Computed values

near-interfacial V_O in an amorphous Al<sub>2</sub>O<sub>3</sub>/SiO<sub>2</sub> bilayer, both layers amorphous, 5.2 Å into the amorphous Al2O3 from interface 1, total charge 0, reaction: among the atoms of the O vacancy + H2, a step that breaks Al-O, Al-H, Al-H, Al-O, Al-H and Al-O and forms Al-O, Al-O, Al-O and Al-H | HISS (remark: one path at one site in one model; a more direct path may be much lower; not checked against measurements) | energy of the transition state relative to the neutral site alone and H2 in the gas -0.89 eV